DFT results

Crystal; Symmetry; Case; Theory; Result
NbV2S6; R-3; -; r2SCAN+rVV10; net magnetic moment 0.33 μB/atom
antifluorite Rb2Te; Fm-3m; -; DD-r2SCANH; theoretical smallest direct gap 3.838 eV
monoclinic sulfuric acid; C2/c, no. 15; at a pressure of 1.5 GPa; PET-OMAD-S+D3(BJ) (machine-learned potential); lowest optical phonon at the zone centre (negative if imaginary) 61.95 cm⁻¹
orthorhombic NbRuRhCu; Pmmm, no. 47; same cell size and shape as NbRuNiCu; LDA (VWN); theoretical band gap 0.00 eV